Calculated properties

We ran DFT (r2SCAN) on Co2TaIn (space group Fm-3m) and found that its volume per atom is 14.3 Å³ per atom.